Simulation summary

With DFT (r2SCAN), we obtain for YCdSi [P-62m] an electrical resistivity at 300 K of 99 uOhm cm. With DFT-PBEsol, we obtain for YHfAu4 [P4/mmm] an electrical resistivity at 300 K of 16 uOhm cm. With DFT (r2SCAN), we obtain for GaZn$_2$SrSi [No. 107] an electrical resistivity at 300 K of 16 uOhm cm. With DFT (r2SCAN), we obtain for Ta$_4$C$_2$PS [No. 187] an electrical resistivity at 300 K of 35 uOhm cm. Calculations on ScAuGaAl4 [P4/mmm] with DFT (r2SCAN) yield an electrical resistivity at 300 K of 24 uOhm cm. Calculations on MoRh5 [P-62m] with DFT (r2SCAN) yield an electrical resistivity at 300 K of 17 uOhm cm. With DFT-PBEsol, we obtain for Al$_5$Ru$_3$ [No. 10] an electrical resistivity at 300 K of 33 uOhm cm. Calculations on Ga2NAs [R3m] with DFT-PBEsol yield an electrical resistivity at 300 K of 46 uOhm cm. Calculations on CuTa [No. 123] with DFT-PBEsol yield an electrical resistivity at 300 K of 13 uOhm cm. Calculations on ZnNiP [F-43m] with DFT-PBEsol yield an electrical resistivity at 300 K of 16 uOhm cm. With DFT (r2SCAN), we obtain for Zn$_4$ScLa [No. 191] an electrical resistivity at 300 K of 50 uOhm cm. Calculations on Ta2WMo2C5 [P3m1] with DFT (r2SCAN) yield an electrical resistivity at 300 K of 39 uOhm cm. With DFT-PBEsol, we obtain for BeAu2 [I4/mmm] an electrical resistivity at 300 K of 7 uOhm cm. Calculations on PtAg2Cu4 [I4/mmm] with DFT-PBEsol yield an electrical resistivity at 300 K of 6 uOhm cm. With DFT-PBEsol, we obtain for Si4C3Ge [P-43m] (-1.5% biaxial strain in the (001) plane) an electrical resistivity at 300 K of 40 uOhm cm. Calculations on In$_2$Ni$_2$Sr [No. 139] with DFT-PBEsol yield an electrical resistivity at 300 K of 12 uOhm cm. Calculations on ZrTa$_2$Ge$_6$ [No. 21] with DFT-PBEsol yield an electrical resistivity at 300 K of 18 uOhm cm. With DFT (r2SCAN), we obtain for Hf$_2$Y$_2$GeSi [No. 99] an electrical resistivity at 300 K of 58 uOhm cm. Calculations on Pt$_3$Sc$_4$ [No. 166] with DFT-PBEsol yield an electrical resistivity at 300 K of 36 uOhm cm. With DFT-PBEsol, we obtain for Mg2HfZrAu4 [P4/mmm] an electrical resistivity at 300 K of 25 uOhm cm. With DFT (r2SCAN), we obtain for InSc$_2$O [No. 166] an electrical resistivity at 300 K of 17 uOhm cm. Calculations on Zn$_2$SrBa$_2$ [No. 164] with DFT (r2SCAN) yield an electrical resistivity at 300 K of 101 uOhm cm. With DFT-PBEsol, we obtain for Al$_3$Cu$_3$NbW [No. 99] an electrical resistivity at 300 K of 53 uOhm cm. With DFT (r2SCAN), we obtain for CuWTi [No. 129] ((110) in-plane biaxial strain of +2.4%) an electrical resistivity at 300 K of 16 uOhm cm. Calculations on Au5Al [P4/mmm] (on the lattice of Pt5Al) with DFT-PBEsol yield an electrical resistivity at 300 K of 4 uOhm cm. Calculations on InPd [No. 198] with DFT (r2SCAN) yield an electrical resistivity at 300 K of 12 uOhm cm. Calculations on AlCu$_2$Nb$_3$ [No. 123] with DFT (r2SCAN) yield an electrical resistivity at 300 K of 19 uOhm cm. Calculations on NbTiC [P4/nmm] with DFT-PBEsol (remark: doubtful) yield an electrical resistivity at 300 K of 37 uOhm cm. Calculations on PtRh$_3$Mo$_4$ [No. 42] with DFT-PBEsol yield an electrical resistivity at 300 K of 11 uOhm cm. With DFT-PBEsol, we obtain for NbTaTiC$_3$ [No. 164] an electrical resistivity at 300 K of 20 uOhm cm. With DFT-PBEsol, we obtain for MoVP$_2$ [No. 25] (periodic 3/3 multilayer) an electrical resistivity at 300 K of 23 uOhm cm. Calculations on InCuAgSc [No. 216] with DFT-PBEsol yield an electrical resistivity at 300 K of 18 uOhm cm.